Simulation summary

DFT (r2SCAN) predicts that Zr3Si (P42/n) has a density of 6.06 g/cm³, a cohesive energy of 6.03 eV/atom and a states at Fermi level of 1.02 per eV per atom.

DFT (r2SCAN) predicts that HfZr7 (P-6m2) has a density of 7.25 g/cm³, an energy above competing phases of 24 meV/atom, a cohesive energy of 5.76 eV/atom and a states at Fermi level of 0.74 per eV per atom.

r2SCAN+U gives RbCrUO6 (P21/c) a density of 5.33 g/cm³ and an energy above competing phases of -35 meV/atom.

DFT (r2SCAN) predicts that K2CuTaSe4 (Fddd) has a density of 4.48 g/cm³, an energy above competing phases of -9 meV/atom and a cohesive energy of 4.07 eV/atom.

DFT (r2SCAN) predicts that ZrNb2Al4 (I4/mmm) has a density of 5.20 g/cm³, an energy above competing phases of 22 meV/atom, a cohesive energy of 5.17 eV/atom and a states at Fermi level of 0.20 per eV per atom.

r2SCAN+U predicts that K2Fe4O7 (P-31m) has a density of 4.26 g/cm³ and an energy above competing phases of -5 meV/atom.

In experiments on ZnPtF6 (R-3), the density is 6.31 g/cm³ (LiSbF6 type, powder). DFT (r2SCAN) predicts that ZnPtF6 (R-3) has a density of 6.33 g/cm³, an energy above competing phases of -85 meV/atom and a cohesive energy of 3.48 eV/atom.

DFT (r2SCAN) predicts that BaHf4N6 (C2/m) has a density of 9.35 g/cm³, an energy above competing phases of -13 meV/atom and a cohesive energy of 6.89 eV/atom.

r2SCAN+rVV10 gives BeGeSb2 (I-42d) a density of 5.37 g/cm³, an energy above competing phases of 16 meV/atom and a cohesive energy of 3.36 eV/atom.

DFT (r2SCAN) predicts that SrB2O4 (Pbcn) has a density of 3.34 g/cm³, an energy above competing phases of 7 meV/atom and a cohesive energy of 6.56 eV/atom.

When ZnP2O6 (amorphous) is measured, the density is 2.88 g/cm³ (melt-quenched glass). DFT (r2SCAN) gives alpha-ZnP2O6 a density of 3.63 g/cm³, an energy above competing phases of -35 meV/atom and a cohesive energy of 5.03 eV/atom.

DFT (r2SCAN) gives Zr3N2 (R-3c) (no spin) a density of 6.93 g/cm³, a cohesive energy of 6.91 eV/atom and a states at Fermi level of 0.38 per eV per atom.

Experiment gives BaAu2SnS4 (C2221) a density of 6.34 g/cm³ (orthorhombic, calculated from lattice parameters). r2SCAN+rVV10 predicts that BaAu2SnS4 (C2221) has a density of 6.40 g/cm³, an energy above competing phases of -11 meV/atom and a cohesive energy of 4.09 eV/atom.

Experimentally, S8O (Pca21) has a density of 2.13 g/cm³. DFT (r2SCAN) predicts that S8O (Pca21) has a density of 1.96 g/cm³, an energy above competing phases of 51 meV/atom and a cohesive energy of 3.06 eV/atom.

DFT (r2SCAN) gives Sc4AgIn3 (Im-3m) a density of 6.01 g/cm³, an energy above competing phases of 23 meV/atom, a cohesive energy of 3.74 eV/atom and a states at Fermi level of 0.75 per eV per atom.

r2SCAN+U gives Bi2FeGaO6 (R3) a density of 8.58 g/cm³ and an energy above competing phases of 36 meV/atom.